[PBEsol] Y2NiPdGe (Imm2): average DOS within approximately ±0.2 eV of the Fermi level = 0.723 states/eV per atom
[r2SCAN] Nb2Ni2Zn3 (C2/m), -2% uniaxial strain along [010]: average DOS within approximately ±0.2 eV of the Fermi level = 0.637 states/eV per atom, energy relative to the unstrained structure = 2.059 meV/atom, uniaxial tensile stress (negative in compression) = -2.186 GPa
[LDA] Ag3InSnBi (R3), +4.5% shear strain between [0001] and [1-100]: average DOS within approximately ±0.2 eV of the Fermi level = 0.361 states/eV per atom
[PBEsol] Mn2Sn (P-62m), cell parameters taken from Mn2Ge: average DOS within approximately ±0.2 eV of the Fermi level = 0.778 states/eV per atom, spin polarisation of the electronic states near the Fermi level = -17.87 %, maximum local spin moment = 2.789 μ_B
[PBEsol] YSc2Pd3 (P4/mmm): average DOS within approximately ±0.2 eV of the Fermi level = 0.674 states/eV per atom
[LAK] LaMn2In2B (P4/mmm), cell parameters taken from LaRu2In2B: average DOS within approximately ±0.2 eV of the Fermi level = 0.590 states/eV per atom, spin polarisation of the electronic states near the Fermi level = -5.36 %, maximum local spin moment = 3.388 μ_B
[AM05] CdZr2Mo (P4/mmm): average DOS within approximately ±0.2 eV of the Fermi level = 0.872 states/eV per atom
[TPSS] vanadium dioxide (Fm-3m): average DOS within approximately ±0.2 eV of the Fermi level = 0.657 states/eV per atom, avg. Fermi velocity v_F = 1.445 10⁵ m/s, spin polarisation of the electronic states near the Fermi level = 99.98 %, maximum local spin moment = 1.096 μ_B
[optB88-vdW] LaZnGe2 (P21/m): average DOS within approximately ±0.2 eV of the Fermi level = 0.344 states/eV per atom
[N12] hafnium tritelluride (Cmcm): average DOS within approximately ±0.2 eV of the Fermi level = 0.302 states/eV per atom
[vdW-DF] Pb3SiC6 (R3m): average DOS within approximately ±0.2 eV of the Fermi level = 0.283 states/eV per atom
[r2SCAN+rVV10] Sn2TiSe3Te3 (Cm): average DOS within approximately ±0.2 eV of the Fermi level = 0.261 states/eV per atom
[r2SCAN] Zr6Cr (R-3): average DOS within approximately ±0.2 eV of the Fermi level = 1.200 states/eV per atom
[PBEsol] Y2TeS (R-3m): average DOS within approximately ±0.2 eV of the Fermi level = 0.363 states/eV per atom, avg. Fermi velocity v_F = 3.863 10⁵ m/s
[PBEsol] SrCoCu4 (P-6m2): average DOS within approximately ±0.2 eV of the Fermi level = 0.809 states/eV per atom, spin polarisation of the electronic states near the Fermi level = -63.83 %, maximum local spin moment = 0.945 μ_B
[r2SCAN] TiFe4Ir (F-43m), uniaxially strained by -1.2% along [001] (remark: doubtful): average DOS within approximately ±0.2 eV of the Fermi level = 0.848 states/eV per atom, spin polarisation of the electronic states near the Fermi level = -58.65 %, maximum local spin moment = 2.707 μ_B, element-resolved orbital moment for the most magnetic element = 0.083 μ_B, energy relative to the unstrained structure = 1.083 meV/atom, uniaxial tensile stress (negative in compression) = -2.344 GPa